Compound & Case & Method & Remark & Solute segregation energy from its most stable site in bulk Cu to the most favourable segregation site (negative for exothermic segregation) [eV] \\
\hline
S at the Σ9 (221)[1-10] symmetric tilt grain boundary in fcc Cu & 1.3 solute atoms per nm² & r2SCAN & this method missed its lab check & -0.75 \\